Computed values

Crystal	Symmetry	Functional	Computed least direct gap [eV]	Computed band gap with spin-orbit coupling [eV]
Ga2SiO5	Pnnm	HSE06	5.40	5.40